PBE+U run on Co₂CrBr₆ (Pnnm, no. 58) finished: net magnetic moment = 0.00 μB per atom
r²SCAN run on LiMg5Ni2O8 (P4/mmm) finished: net magnetic moment = 0.00 μB per atom
r²SCAN run on ScNiC₂ (Amm2, no. 38) finished: net magnetic moment = 0.00 μB per atom
PBE run on NaBaAlF6 (F-43m) finished: net magnetic moment = 0.00 μB per atom
r2SCAN+rVV10 run on PdSnTe (Pca21) finished: net magnetic moment = 0.00 μB per atom
r²SCAN run on MgPdPtCu (F-43m, no. 216) finished: net magnetic moment = 0.00 μB per atom
r²SCAN run on HfNbGaC (R3m, no. 160) finished: net magnetic moment = 0.00 μB per atom
r2SCAN+rVV10 run on Hg₃SiSe₂F₆ (P-3m1, no. 164) finished: net magnetic moment = 0.00 μB per atom